orthorhombic Tl$_{3}$ClBr$_{2}$ (space group Immm, orthorhombic) by HSE06 hybrid DFT -> calculated minimum direct band gap 3.082 eV
pseudobrookite-type Sc$_{2}$TiO$_{5}$(001) surface, 20.0 Å thick by HSE03 -> calculated minimum direct band gap 4.802 eV
trigonal MgPbSnSe$_{3}$ (space group P3m1, trigonal) by DFT (PBEsol) (remark: doubtful: the gap is so narrow that the bands may be crossed or inverted) -> calculated minimum direct band gap 0.116 eV
InAl3As4 (space group P3m1), (11-20) surface, 6.1 Å film by r2SCAN meta-GGA -> calculated minimum direct band gap 1.327 eV
CdHgTe2 (space group I-42d), (110) surface, 6.9 Å film by EV93 -> calculated minimum direct band gap 1.285 eV
hexagonal Fr$_{2}$RbSb(0001) surface (space group P6$_{3}$/mmc, hexagonal), 6.0 Å thick by HISS -> calculated minimum direct band gap 0.857 eV
tetragonal TiIrO$_{4}$(110) surface (space group I4$_{1}$md, tetragonal), 9.3 Å thick by v2-sregTM (remark: doubtful: the gap is so narrow that the bands may be crossed or inverted) -> calculated minimum direct band gap 0.184 eV
orthorhombic MgCd$_{2}$Te$_{3}$ (space group Cmc2$_{1}$, orthorhombic) by sX-LDA -> calculated minimum direct band gap 1.682 eV
Sc3NO3 (space group P21/m) by HSE06 hybrid DFT -> calculated minimum direct band gap 2.479 eV
MgC2, (110) film, about 14 Å thick, with Si for the outermost C by TASK -> calculated minimum direct band gap 2.381 eV
monoclinic KBr$_{2}$(010) surface (space group C2/m, monoclinic), 9.8 Å thick by r2SCAN meta-GGA -> calculated minimum direct band gap 2.344 eV
monoclinic Cd$_{3}$ZnSe$_{3}$Te(010) surface (space group Cm, monoclinic), 8.6 Å thick by HISS -> calculated minimum direct band gap 2.761 eV
pyrite-type GeN$_{2}$ by HISS -> calculated minimum direct band gap 5.321 eV
SnS (space group I4/m) by DFT (PBEsol) -> calculated minimum direct band gap 1.257 eV [expt.: SnS (orthorhombic, Pnma): smallest direct gap 1.3 eV (approximate)]
rhombohedral Pb$_{4}$CdSTe$_{4}$(11$\bar{2}$0) surface (space group R$\bar{3}$m, rhombohedral), 6.6 Å thick by DFT (PBEsol) -> calculated minimum direct band gap 0.241 eV
tetragonal LaYO$_{2}$Te(100) surface (space group I4mm, tetragonal), 4.0 Å thick by HSE06 hybrid DFT -> calculated minimum direct band gap 2.628 eV
trigonal InGa$_{3}$N$_{2}$As$_{2}$(11$\bar{2}$0) surface (space group P3m1, trigonal), 3.6 Å thick by HSE06 hybrid DFT -> calculated minimum direct band gap 2.683 eV
monoclinic ordered Hg$_{0.5}$Zn$_{0.5}$S(010) surface (space group Cm, monoclinic), 3.9 Å thick by HISS -> calculated minimum direct band gap 3.179 eV
YScO3 (space group Pnma) by HSE06 hybrid DFT -> calculated minimum direct band gap 6.373 eV
HgGa$_{2}$Se$_{2}$, slab cut parallel to the (010) plane, film thickness ca. 9 Å, Miller–Bravais indices {11-20} in the underlying hexagonal lattice by r2SCAN meta-GGA -> calculated minimum direct band gap 1.093 eV
rhombohedral Sr$_{2}$PtNiO$_{6}$(11$\bar{2}$0) surface (space group R$\bar{3}$, rhombohedral), 8.3 Å thick by HSEsol (remark: doubtful) -> calculated minimum direct band gap 0.436 eV
rhombohedral TaCoNiSi$_{3}$ (space group R3m, rhombohedral) by HSE06 hybrid DFT -> calculated minimum direct band gap 1.217 eV
orthorhombic Al$_{2}$Se$_{3}$ (space group Imm2, orthorhombic) by TASK -> calculated minimum direct band gap 2.909 eV [expt.: Al2Se3 (wurtzite, P63mc): band gap 3.1 eV (298 K)]
orthorhombic InAl$_{4}$P$_{2}$As$_{3}$(100) surface (space group Imm2, orthorhombic), 4.0 Å thick by HSE06 hybrid DFT -> calculated minimum direct band gap 2.413 eV
monoclinic LaBrI$_{2}$ (space group P2$_{1}$/m, monoclinic) by BLYP+D3(BJ) -> calculated minimum direct band gap 2.206 eV
monoclinic SbGaSe$_{2}$Te (space group Pm, monoclinic) by DFT-LDA -> calculated minimum direct band gap 0.688 eV
Sr2NF (space group Fd-3m), (001) surface, 7.9 Å film by r2SCAN+D4 -> calculated minimum direct band gap 1.078 eV
Ca3SeC3 (space group P-6m2) by r2SCAN meta-GGA -> calculated minimum direct band gap 2.234 eV
monoclinic KCaBrI$_{2}$(010) surface (space group P2$_{1}$/m, monoclinic), 4.6 Å thick by HSE03 -> calculated minimum direct band gap 4.891 eV
trigonal HgBr$_{2}$ (space group P$\bar{3}$m1, trigonal), 2D form, number of layers: 1 by HSE06+D3 -> calculated minimum direct band gap 3.202 eV [expt.: bulk HgBr2 (Cmc21): band gap 3.6 eV]
orthorhombic Sr$_{2}$CeO$_{4}$ (space group Pbam, orthorhombic) by sX-LDA -> calculated minimum direct band gap 4.805 eV
monoclinic Ba$_{2}$ThAg$_{2}$Se$_{5}$ (space group C2/m, monoclinic) by HISS -> calculated minimum direct band gap 2.305 eV, hole conductivity effective mass (directional harmonic mean) 0.532 m₀